At the PBEsol level, Ge2SiN4 (Cc, monoclinic) ((010) plane strained biaxially by -4.5%, remaining dimensions unchanged) shows a hole conductivity effective mass (directional harmonic mean) of 1.174 m_0 and a ⟨σ_∥⟩ (tension positive) of -25.87 GPa. According to GLLB-SC, Ga3P2As (Cc, monoclinic) has a calculated min. direct gap of 2.294 eV.